First-principles data

* ScSbTe3(001) surface (space group Pnma): r2SCAN+rVV10 valence band maximum below the vacuum level 5.12 eV
* MgAl2Te4 (space group I-4), (100) surface: DFT-r2SCAN valence band maximum below the vacuum level 5.63 eV
* InSbSe(101) surface (space group Pnma): r2SCAN+rVV10 valence band maximum below the vacuum level 5.25 eV
* Mg2Sn2As3P(30-1) surface (space group C2): r2SCAN+rVV10 valence band maximum below the vacuum level 5.31 eV
* ZnMnO3(0001) surface (space group R-3): DFT-r2SCAN valence band maximum below the vacuum level 6.13 eV
* NiSn(BO3)2(10-14) surface (space group R-3): r2SCAN+U valence band maximum below the vacuum level 7.04 eV
* TlIn2GaTe4 (space group I222), (010) surface: r2SCAN+rVV10 valence band maximum below the vacuum level 5.27 eV
* anti-bixbyite magnesium nitride(111) surface: DFT-r2SCAN valence band maximum below the vacuum level 3.51 eV